When AgPt2Ga [I4/mmm] is calculated with PBEsol (remark: without LO-TO splitting), the top zone-centre optical mode is 209 cm^-1.